Crystal	Space group	Case	Functional	Remark	Magnetic moment per atom [Bohr magnetons per atom]
CsUAuSe$_{3}$(110) surface	Cmcm	slab thickness = 4.0 Å	r2SCAN	-	0.33
Co8Pt3	C2/m	(100) surface, 3.9 Å film	r²SCAN+rVV10	-	1.59
MnPt3O8	R-3m	sheet, 2 layers	rVV10	not the ground state	0.25
Mn$_{3}$IrSi(001) surface	P2$_{1}$3	slab thickness = 12.5 Å	PBEsol	doubtful	0.94
Mn$_{4}$Co$_{3}$Ni(100) surface	I4/mmm	slab thickness = 10.0 Å	HSE12	doubtful: the cells may be in different spin or electronic states, so their differences needn't come from the stated change	2.68
MnCoNi$_{2}$	I4/mmm	-	N12	-	1.19
MnFeGe	Pnma	(100) surface, 12.8 Å film	PBEsol	-	1.67
Pd5Ni	R32	(10-10) surface, 6.7 Å film	r2SCAN	-	0.47